Calculated properties

According to r2SCAN, Re substituting for Sn in SnCu$_{3}$ [P6$_{3}$/mmc, #194] (1-in-6 replacement) has a lattice parameter a of 5.435 Å, a lattice parameter c of 4.307 Å, a ⟨d⟩ from the doped site to its 12 NNs of 2.629 Å and a volumetric strain based on volume per atom of -1.866 %.